{"compound": "monoclinic Hf2ZrN", "space_group": "C2", "method": "DFT-r2SCAN", "formation enthalpy [eV per atom]": -1.05}
{"compound": "tetragonal ordered InAs0.75Sb0.25", "space_group": "P-4m2", "method": "MS-B86bl", "formation enthalpy [eV per atom]": -0.19}
{"compound": "Na2S", "space_group": "P42/mnm", "method": "MACE-MPA-0+D3(BJ) (machine-learned potential)", "formation enthalpy [eV per atom]": -1.05, "expt.": "Na2S (cubic, Fm-3m): formation enthalpy -372 kJ/mol (298 K)"}
{"compound": "orthorhombic ordered Zn0.25Cd0.75O", "space_group": "Pmmm", "method": "DFT (LDA)", "remark": "doubtful: it includes the strain energy of another functional's geometry", "formation enthalpy [eV per atom]": -1.20}
{"compound": "cubic Sr3ZnO", "space_group": "Pm-3m", "method": "r2SCAN-L", "formation enthalpy [eV per atom]": -1.15}
{"compound": "rhombohedral ZnMn3Te4", "space_group": "R3m", "method": "SevenNet-0 (machine-learned potential)", "remark": "not the ground state", "formation enthalpy [eV per atom]": -0.20}
{"compound": "orthorhombic ordered RbAl0.75Ga0.25Si0.5Ge0.5", "space_group": "Imm2", "method": "DFT-HSE06", "formation enthalpy [eV per atom]": -0.09}
{"compound": "tetragonal TiRh2Ga", "space_group": "P4/mmm", "method": "DFT-HSE06", "remark": "doubtful: it includes the strain energy of another functional's geometry", "formation enthalpy [eV per atom]": -0.97}
{"compound": "BaSrS2O6", "space_group": "R-3", "method": "DFT-PBEsol", "formation enthalpy [eV per atom]": -2.19}
{"compound": "hexagonal Mg3PdAl3Ge2", "space_group": "P-62m", "method": "WC", "remark": "doubtful: it includes the strain energy of another functional's geometry", "formation enthalpy [eV per atom]": -0.39}
{"compound": "monoclinic ordered Mg0.25Cd0.25Hg0.25Zn0.25O", "space_group": "Cm", "method": "DFT-HSE06", "remark": "doubtful: it includes the strain energy of another functional's geometry", "formation enthalpy [eV per atom]": -1.32}
{"compound": "rhombohedral Cd3S2Se", "space_group": "R3m", "method": "PET-OMat-S (machine-learned potential)", "formation enthalpy [eV per atom]": -0.63}